{"formula": "monoclinic Pt3TeSSe4", "sg": "Cm", "xc": "r2SCAN", "remark": "doubtful: it includes the strain energy of another functional's geometry", "mixing energy relative to Pt3S2Se4 and Pt3Te2Se4 in the Cm structure [meV atom⁻¹]": 4.644}